LaVGe3 (P63/mmc, no. 194)
functional: r²SCAN
Fermi-level DOS projected onto La 5d orbitals (per eV per La atom): 0.048
Fermi-level DOS projected onto La 4f orbitals (per eV per La atom): 0.019
Fermi-level DOS projected onto V 3d orbitals (per eV per V atom): 0.38
Fermi-level DOS projected onto Ge 4s orbitals (per eV per Ge atom): 0.001
Fermi-level DOS projected onto Ge 4p orbitals (per eV per Ge atom): 0.050

Na2V3F8 (C2/m, no. 12)
functional: r2SCAN+U
electron effective mass at 5° from c*: 0.59 m0
electron mass parallel to the b-axis: 0.60 m0
effective electron mass at 5° to the a direction: 0.61 m0

MgTi3N4 (Cmmm, no. 65)
functional: r²SCAN
mean atoms-in-molecules (AIM) basin volume for Mg: 4.3 Å³
mean atoms-in-molecules (AIM) basin volume for Ti: 7.6 Å³
mean atoms-in-molecules (AIM) basin volume for N: 12.3 Å³

MgNbIrZn (F-43m, no. 216)
functional: HSE06
calculated band gap: 0.41 eV

La2CrN3 (C2/c)
functional: r²SCAN
mean atoms-in-molecules (AIM) basin volume for La: 19.4 Å³
mean atoms-in-molecules (AIM) basin volume for Cr: 9.4 Å³
mean atoms-in-molecules (AIM) basin volume for N: 14.5 Å³

Ba3MgGe2 (Ibam, no. 72)
functional: r2SCAN with spin–orbit coupling
valence-band spin-splitting energy: 0.00 meV
valence-band spin-splitting coefficient α: 0.00 eV Å
conduction-band spin splitting Δc: 0.00 meV
k-linear conduction-band spin-splitting coefficient: 0.00 eV Å

Cd3GeSe2F6 (C2/m)
functional: r²SCAN
hole mass 4° off the c-axis: 1.2 m0
hole effective mass along [010]: 5.3 m0
valence-band hole effective mass at an angle of 4° to the reciprocal axis a*: 14 m0

TaWIr2 (Pmma)
functional: r²SCAN
smallest tungsten–tungsten separation d_min: 2.70 Å
nearest-neighbour bond length d(W–Ir): 2.71 Å
nearest-neighbour bond length d(Ta–Ir): 2.76 Å

Sr5Zn2Bi5 (C2/m, no. 12)
functional: r2SCAN+rVV10
formation energy: -0.80 eV per atom

U2Co3Ge (P63/mmc, no. 194)
functional: r²SCAN
ratio of absorption cross-section to particle volume for a small sphere suspended in water at wavelengths of 400 to 700 nm: 9.6 μm²/μm³
ratio of absorption cross-section to particle volume for a small sphere suspended in water at wavelengths of 700 to 1350 nm: 2.8 μm²/μm³

Y4BSeS2 (I-4m2)
functional: r²SCAN
Fermi-level DOS projected onto Y 4d orbitals (per eV per Y atom): 0.35
Fermi-level DOS projected onto B 2p orbitals (per eV per B atom): 0.29
Fermi-level DOS projected onto Se 4p orbitals (per eV per Se atom): 0.039
Fermi-level DOS projected onto S 3p orbitals (per eV per S atom): 0.043

Sr8ZnIn2 (C2/m, no. 12)
functional: r²SCAN
remark: metallic, and in good metals electrons carry most of the heat
Pugh's ductility index (B/G): 1.55
longitudinal wave velocity: 3.05 km/s
speed of sound (transverse waves): 1.80 km/s
mean sound speed: 1.99 km/s
Debye temp.: 172 K
lower limit of lattice thermal conductivity: 0.31 W/(m·K)

FeV(PO4)2(OH)2 (P-1, no. 2)
functional: r2SCAN+U
m*_DOS (electrons): 5.0 m0
effective density of states for electrons at T = 300 K: 2.8e+20 cm^-3
energy offset of the next same-spin conduction band: 0.01 eV
hole effective mass: 5.0 m0
hole density-of-states effective mass: 6.5 m0
effective DOS Nv (T = 300 K): 4.2e+20 cm^-3

Sc3Zr4TaN8 (R-3m, no. 166)
functional: r²SCAN
unscreened intraband plasma energy: 6.04 eV
minimum unscreened ħω_p over polarizations: 5.94 eV
lowest plasmon excitation energy: 2.77 eV
photon-energy span of the clear window above the plasmon: 0.00 eV
localized surface plasmon resonance quality factor −ε1/ε2 at 633 nm: 6.3
opaque-surface solar absorptance α_sol: 20 %

Ca3MgIn3 (C2/m, no. 12)
functional: r²SCAN
formation energy: -0.47 eV per atom

ScPtAl4Ge2 (R-3m, no. 166)
functional: r²SCAN
modulus of rigidity: 57.4 GPa
Young's modulus E: 144 GPa
Poisson's ratio σ: 0.25
D_calc: 5.52 g/cc
bulk modulus −V(∂P/∂V): 96.6 GPa
universal anisotropy index A^U: 0.16